Simulation summary

Q: What does SCAN+rVV10 give for Rb2SnClBr5 (space group I4mm) (remark: doubtful)?
A: The hole effective mass (harmonic mean over directions) is 1.062 m_0.

Task: estimate the DFT-PBEsol result for trigonal SrHfSb₂O₈ (space group P-3m1) (remark: doubtful).
Answer: hole effective mass (harmonic mean over directions) 3.444 m_0

Q: What does SCAN give for hexagonal KCdCO₃H (space group P-6m2) (same cell size and shape as KCdCO₃F)?
A: The hole effective mass (harmonic mean over directions) is 1.416 m_0.

Q: What does DFT-PBEsol give for rhombohedral LuGaB₂O₆ (space group R-3) (ε_biax = +1.5% in the (0001) plane)?
A: The hole effective mass (harmonic mean over directions) is 1.899 m_0, the strain energy Es is 4.810 meV atom⁻¹ and the mean in-plane normal stress in the tension-positive convention is 5.450 GPa.

Task: estimate the mBJ result for orthorhombic magnesium tetraboride (space group Pnma) (ε_biax = +2.4% in the (001) plane).
Answer: hole effective mass (harmonic mean over directions) 0.203 m_0

Task: estimate the DFT-r2SCAN result for Ba2YInAg2S2Se4 (space group C2/m) (+1.5% uniaxial strain along [100], other dimensions held).
Answer: hole effective mass (harmonic mean over directions) 0.526 m_0, strain energy Es 1.264 meV atom⁻¹ and longitudinal stress in uniaxial tension (+) or compression (−) 1.034 GPa

Q: What does WC give for orthorhombic Ca₂CdTe₃ (space group Immm)?
A: The hole effective mass (harmonic mean over directions) is 0.317 m_0.

Task: estimate the WC result for BaLuLiTe3 (space group P21/m) (remark: doubtful).
Answer: hole effective mass (harmonic mean over directions) 0.611 m_0

Task: estimate the DFT-PBEsol result for trigonal CaBi₂O₆ (space group P-31m) (remark: doubtful).
Answer: hole effective mass (harmonic mean over directions) 3.534 m_0

Q: What does DFT-r2SCAN give for monoclinic Sr₂TeSeV₄O₁₆ (space group C2/m) (ε_[100] = +1.5%, uniaxial) (remark: doubtful)?
A: The hole effective mass (harmonic mean over directions) is 2.769 m_0.

Task: estimate the PBEsol+D3(BJ) result for monoclinic C₂₂H₁₂S₂ (space group P2₁) ([010]–[100] shear strain: +3%) (remark: doubtful: the cells may differ in a second way, such as a distortion that only some of them made, so their differences needn't come from the stated change).
Answer: hole effective mass (harmonic mean over directions) 1.524 m_0

Q: What does DFT-PBEsol give for orthorhombic W₃MoO₁₂ (space group Pmm2) (remark: doubtful)?
A: The hole effective mass (harmonic mean over directions) is 1.634 m_0.

Task: estimate the DFT-r2SCAN result for Ag2HfSO6 (space group Fm-3m) (at 7.5 GPa) (remark: doubtful).
Answer: hole effective mass (harmonic mean over directions) 3.818 m_0

Q: What does DFT-PBEsol give for CsTlCu2Cl4 (space group I222)?
A: The hole effective mass (harmonic mean over directions) is 2.049 m_0.

Q: What does rSCAN give for orthorhombic MgHgZn₃Te₅ (space group Imm2)?
A: The hole effective mass (harmonic mean over directions) is 0.246 m_0.

Q: What does DFT-r2SCAN give for tetragonal MgBeZn₂Se₄ (space group I-42m)?
A: The hole effective mass (harmonic mean over directions) is 0.374 m_0.

Task: estimate the DFT-r2SCAN result for orthorhombic MgHg₂Zn₃Te₆ (space group Pmm2) (at 3 gigapascals).
Answer: hole effective mass (harmonic mean over directions) 0.233 m_0

Task: estimate the DFT-r2SCAN result for orthorhombic AgBiF₄ (space group Pmn2₁) (remark: doubtful).
Answer: hole effective mass (harmonic mean over directions) 5.531 m_0

Task: estimate the r²SCAN+D4 result for triclinic C₁₀H₆F₆N₂O₂ (space group P-1).
Answer: hole effective mass (harmonic mean over directions) 5.222 m_0

Task: estimate the rSCAN result for cubic NaBa₂O₆Cl (space group Fm-3m) (remark: doubtful).
Answer: hole effective mass (harmonic mean over directions) 2.142 m_0

Task: estimate the DFT-PBEsol result for orthorhombic CaN₆ (space group Fddd) (ε_biax = -1.2% in the (100) plane) (remark: doubtful).
Answer: hole effective mass (harmonic mean over directions) 5.040 m_0

Task: estimate the DFT-r2SCAN result for rhombohedral cesium iodate (space group R3m).
Answer: hole effective mass (harmonic mean over directions) 1.092 m_0

Q: What does DFT-PBEsol give for Be2SnSiPAs3 (space group P1)?
A: The hole effective mass (harmonic mean over directions) is 0.208 m_0.

Q: What does DFT-PBEsol give for tetragonal Na₂LiSbS₄ (space group I-4) (remark: doubtful)?
A: The hole effective mass (harmonic mean over directions) is 1.415 m_0.

Q: What does r²SCAN+D3(BJ) give for orthorhombic carbon diselenide (space group Pnma)?
A: The hole effective mass (harmonic mean over directions) is 1.145 m_0.

Task: estimate the DFT-PBEsol result for monoclinic MgZnSn₂P₄O₁₆ (space group C2/m).
Answer: hole effective mass (harmonic mean over directions) 1.915 m_0

Task: estimate the DFT-PBEsol result for Ag4Ge2S4TeSe (space group Cm) (+1% biaxial strain in the (001) plane) (remark: doubtful: the gap is so narrow that the bands may be inverted).
Answer: hole effective mass (harmonic mean over directions) 0.138 m_0

Task: estimate the DFT-PBEsol result for trigonal Ca₃Sc₃Si₂TaO₁₄ (space group P321) (remark: doubtful).
Answer: hole effective mass (harmonic mean over directions) 3.685 m_0

Q: What does DFT-r2SCAN give for tetragonal Sr₂Cu₂MgO₂Se₂ (space group I4/mmm) (at 16 gigapascals)?
A: The hole effective mass (harmonic mean over directions) is 0.574 m_0.

Task: estimate the LAK result for orthorhombic TaVO₅ (space group Pmc2₁) (ε_biax = +1.5% in the (001) plane) (remark: doubtful).
Answer: hole effective mass (harmonic mean over directions) 5.822 m_0

Q: What does DFT-PBEsol give for trigonal LaLuSc₂Se₆ (space group P3m1) (ε_[1-100] = -3%, uniaxial)?
A: The hole effective mass (harmonic mean over directions) is 0.291 m_0, the strain energy Es is -0.813 meV atom⁻¹ and the longitudinal stress in uniaxial tension (+) or compression (−) is 0.161 GPa.

Task: estimate the rev-vdW-DF2 result for orthorhombic selenium dioxide (space group Pmc2₁) (ε_biax = -1% in the (010) plane) (remark: doubtful: it relaxed to a cell whose proportions differ from the given one's by over 8%).
Answer: hole effective mass (harmonic mean over directions) 2.767 m_0, median energy of optical excitations 6.258 eV, strain energy Es 0.783 meV atom⁻¹ and mean in-plane normal stress in the tension-positive convention -0.708 GPa